Calculated properties

Formula & System & Method & Remark & Result \\
\hline
2×1 reconstruction of Si(100) with one OH and one H coadsorbed on each dimer and OH at the same end of every dimer in a row & reaction O-H* + RuCp2 → O-Ru(C5H5)* + CpH (RuCp2 = bis(cyclopentadienyl)ruthenium), 1.18 nm² cell & r2SCAN+rVV10 & - & H–C separation at the saddle point for the bond that forms 1.31 Å; Ru–O separation at the saddle point for the bond that forms 2.14 Å; d_TS(O–H) of the bond cleaved in the reaction 1.29 Å; smallest of the 5 scissile ruthenium–carbon bond distances at the transition state 2.16 Å; longest of the 5 scissile Ru–C bond lengths in the TS geometry 2.95 Å; minimum possible magnitude of the transition state's imaginary frequency 1054 cm⁻¹ \\
Si0.5Ge0.5(100) with Si–Ge dimers each carrying OH on the Si and H on the Ge, the OH alternating sides along the row & reaction Ge-H* + Ru(tmm)(CO)3 → Ge-Ru(CO)3(tmm·H)* (Ru(tmm)(CO)3 = tricarbonyl(trimethylenemethane)ruthenium), 1.22 nm² cell & r2SCAN+rVV10 & one random arrangement of the alloy & H–C separation at the saddle point for the bond that forms 1.24 Å; Ru–Ge separation at the saddle point for the bond that forms 3.97 Å; d_TS(Ge–H) of the bond cleaved in the reaction 2.29 Å; minimum possible magnitude of the transition state's imaginary frequency 209 cm⁻¹ \\
a-Si2N2O with mixed termination (1.7 NH2 + 3.4 OH + 3.4 NH per nm²) & reaction O-H* + Hf(MeCp)2Me(OMe) → O-Hf(MeCp)2(OMe)* + CH4 (Hf(MeCp)2Me(OMe) = methoxo(methyl)bis(methylcyclopentadienyl)hafnium), 1.18 nm² cell & r2SCAN+rVV10 & one patch of a glass that a learned potential made; the slab has a lower form & H–C separation at the saddle point for the bond that forms 1.49 Å; Hf–O separation at the saddle point for the bond that forms 2.40 Å; d_TS(O–H) of the bond cleaved in the reaction 1.10 Å; d_TS(Hf–C) of the bond cleaved in the reaction 2.54 Å; minimum possible magnitude of the transition state's imaginary frequency 491 cm⁻¹ \\
amorphous SiO2 with 4.1 OH per nm² & reaction O-H* + Y(MeCp)3 → O-Y(MeCp)2* + MeCpH (Y(MeCp)3 = tris(methylcyclopentadienyl)yttrium), 1.45 nm² cell & r2SCAN+rVV10 & one patch of a glass that a learned potential made; the slab has a lower form & H–C separation at the saddle point for the bond that forms 1.40 Å; Y–O separation at the saddle point for the bond that forms 2.34 Å; d_TS(O–H) of the bond cleaved in the reaction 1.23 Å; smallest of the 5 scissile yttrium–carbon bond distances at the transition state 2.76 Å; longest of the 5 scissile Y–C bond lengths in the TS geometry 3.17 Å; minimum possible magnitude of the transition state's imaginary frequency 1019 cm⁻¹ \\
pristine W(110) & reaction C4H4N* + H2O → pyrrole + OH* at a full inhibitor layer of pyrrole (bound by pyrrole → C4H4N* + ½ H2; 4.7 per nm²), 1.48 nm² cell & r2SCAN+rVV10 & - & H–C separation at the saddle point for the bond that forms 1.45 Å; d_TS(O–H) of the bond cleaved in the reaction 1.25 Å; smallest of the 8 scissile carbon–tungsten bond distances at the transition state 2.19 Å; longest of the 8 scissile C–W bond lengths in the TS geometry 2.72 Å; d_TS(N–W) of the bond cleaved in the reaction 2.10 Å; minimum possible magnitude of the transition state's imaginary frequency 1462 cm⁻¹ \\
pristine Mo(110) & reaction C2F3O* + H2 → C2HF3O + H* at a full inhibitor layer of CF3COOH (bound by CF3COOH → C2OF3* + O* + ½ H2; 3.9 per nm²), 1.54 nm² cell & r2SCAN+rVV10 & - & H–C separation at the saddle point for the bond that forms 1.69 Å; H-H separation in the transition state, bond broken in the reaction 1.02 Å; shorter of the two scissile oxygen–molybdenum bond distances at the transition state 2.18 Å; longer of the two scissile O–Mo bond lengths in the TS geometry 2.79 Å; smallest of the 3 scissile carbon–molybdenum bond distances at the transition state 2.25 Å; longest of the 3 scissile C–Mo bond lengths in the TS geometry 2.38 Å \\
OH-terminated a-WO3 (4.1 OH/nm²) as a model for tungsten native oxide & reaction C5H13O2Si* + H* → C3H8 + C2H6O2Si* at a full inhibitor layer of trimethoxy(propyl)silane (bound by Si(nPr)(OMe)3 + H* → SiC5H13O2* + CH4O; 2.0 per nm²), 1.46 nm² cell & r2SCAN+rVV10 & one patch of a glass that a learned potential made & H–C separation at the saddle point for the bond that forms 1.23 Å; d_TS(Si–C) of the bond cleaved in the reaction 2.04 Å; d_TS(O–H) of the bond cleaved in the reaction 1.52 Å; minimum possible magnitude of the transition state's imaginary frequency 698 cm⁻¹ \\
4H-SiC(0001), with one H on each top Si atom & reaction Si-H* + Mo(PhEt)2 → Si-Mo(PhEt)(PhEt·H)* (Mo(PhEt)2 = bis(ethylbenzene)molybdenum), 0.98 nm² cell & r2SCAN+rVV10 & crowded by its periodic images; on the hexagonally stacked one of this polytype's two terraces; other bonds change too & H–C separation at the saddle point for the bond that forms 1.56 Å; Mo–Si separation at the saddle point for the bond that forms 2.58 Å; d_TS(Si–H) of the bond cleaved in the reaction 2.42 Å; minimum possible magnitude of the transition state's imaginary frequency 692 cm⁻¹ \\
bare TiN(100) & reaction C12H28NSi* + H2 → SiMe2(nOct)(NMe2) + H* at a full inhibitor layer of (dimethylamino)dimethyl(octyl)silane (bound by SiMe2(nOct)(NMe2) → SiC12H28N* + ½ H2; 1.1 per nm²), 1.78 nm² cell & r2SCAN+rVV10 & crowded by its periodic images; the reference surface relaxed to a lower form & H–C separation at the saddle point for the bond that forms 1.59 Å; H-H separation in the transition state, bond broken in the reaction 0.95 Å; d_TS(C–Ti) of the bond cleaved in the reaction 2.51 Å; d_TS(N–Ti) of the bond cleaved in the reaction 2.45 Å; minimum possible magnitude of the transition state's imaginary frequency 967 cm⁻¹; ZPE contribution to the energy of the transition state measured from the separated reactants 0.12 eV \\
Cu2O(100) with 5.6 bridging OH per nm² (a model of copper's native oxide), carrying the product of O-H* + Ru(dmpd)2 → O-Ru(dmpd)* + Hdmpd & reaction Ru(dmpd)* + H2 → RuH* + Hdmpd, 1.43 nm² cell & r2SCAN+rVV10 & the precursor's own reaction is doubtful; the reference surface relaxed to a lower form & H–C separation at the saddle point for the bond that forms 1.70 Å; Ru–H separation at the saddle point for the bond that forms 1.64 Å; H-H separation in the transition state, bond broken in the reaction 1.60 Å; minimum possible magnitude of the transition state's imaginary frequency 587 cm⁻¹ \\